Calculated properties

Ag₃LiO₂ (Ibam, orthorhombic); r²SCAN; calculated least direct gap 1.02 eV